Simulation summary

C18H11IN2O in No. 2 by r2SCAN+rVV10 -> hole mass along an axis tilted 6° from [01−1] 2.5 m_e, valence-band hole effective mass at an angle of 12° to a 8.9 m_e, hole mass 29° off the (010) normal 14 m_e
Sr2CePaN4 in No. 10 by hybrid DFT (HSE06) -> calculated band gap Eg 0.30 eV
Cu6Zn3Ga2 in No. 12 by DFT (r2SCAN) -> imaginary part of the dielectric constant due to interband transitions at 3 eV 13, imaginary part of the dielectric constant due to interband transitions at 5 eV 6.1
Fe(SO4)2 in No. 12 by r2SCAN+U+rVV10 -> ΔEf -1.29 eV/atom